Computed values

formula, symmetry, method, remark, alloy formation enthalpy from the I4/mmm parent compounds VAl3 and VZn3 [meV per atom]
orthorhombic V2Al5Zn, Cmmm, AM05, doubtful: it includes the strain energy of another functional's geometry, -15.96